Computed values

- orthorhombic Ni₃Pd₂PtSi₃ in Amm2, orthorhombic: PBE longest distance from Pd to its first shell of neighbours 2.780 Å
- monoclinic CuAu₂Pd₂Co in Pm, monoclinic, -2% biaxial strain in the (001) plane: PBE longest distance from Pd to its first shell of neighbours 2.926 Å, strain normal to the (001) plane 1.808 %
- La2PdCoSi4 in Amm2, at 8 GPa: PBEsol longest distance from Pd to its first shell of neighbours 2.449 Å, change in volume -6.281 %
- orthorhombic NiPdCoFe₃ in Amm2, orthorhombic, +1.5% uniaxial strain along [001]: PBEsol longest distance from Pd to its first shell of neighbours 2.605 Å, mean transverse strain -0.580 %